[PBEsol] nickel-containing Σ = 5 (001) twist boundary in face-centred cubic Rh, solute in place of Rh, solute density per area 1.38 nm⁻² (remark: the functionals differ on the solute's moment): magnetic moment of the Ni solute = 0.00 Bohr magnetons